Simulation summary

Co3Si (P63/mmc), anion: Si; r2SCAN; hydrolysis energy (forming SiH4): -0.79 eV per H₂O
NiSi64 (R-3m), anion: Si; r2SCAN; hydrolysis energy (forming SiH4): -1.74 eV per H₂O